Cu2O in Pn-3m, Mg on Cu's site next to Mg on Cu's site, charge +2, atom: Cu with 2 O at 2.05 to 2.08 Å and 4 Cu at 2.31 to 2.55 Å, part of the defect
functional: HSE06 ΔSCF on r2SCAN geometries
remark: such values missed their lab check, which had only other elements
Cu 2p BE shift vs. pristine crystal: 1.08 eV